Crystal	Symmetry	System	Functional	Remark	Result
W4ReMo3Sn4	Amm2, No. 38	biaxial ε∥ = +0.75%, (100) plane	DFT-LDA	-	DOS within ~0.4 eV of EF 0.442 states/eV per atom
Pb2HfNbO6	Fm-3m, No. 225	-	HSE12s+SOC	doubtful: it includes the strain energy of another functional's geometry	relative energy vs. the P4/mmm polymorph -0.71 meV per atom
Sn2HfS4Se2	C2/m	on the lattice of Sn2PtS4Se2	r²SCAN+D3(BJ)	-	mean nearest-neighbour distance 2.577 Å; mean distance between the hafnium site and the 6 closest atoms 2.616 Å
ordered BaPt2In1.5Ga0.5	P-4m2, No. 115	-	DFT-LDA	doubtful	DOS within ~0.2 eV of EF 0.614 states/eV per atom
CoCr2Se4	C2/m, No. 12	biaxial ε∥ = +1.5%, (001) plane	PBEsol+DMFT	-	max. long-lived d moment (PM state) 3.122 μB; largest instantaneous d-electron local moment 3.379 μB
BaZn2Si2O7	Cmcm, No. 63	+4.5% [100]/[001] shear strain	DFT-LDA	-	directional harmonic mean hole mass ⟨1/mh*⟩⁻¹ 2.561 m_e
WPt6Ga	P4/mmm, No. 123	-	GGA-PBEsol	-	V/N 15.0 Å³/atom
ZrCr6Ge6	P6/mmm, No. 191	-2.25% strain applied along the [0001] axis	r²SCAN	-	DOS within ~0.4 eV of EF 0.751 states/eV per atom; strain energy Es 8.958 meV per atom; uniaxial stress (tension positive) -9.311 GPa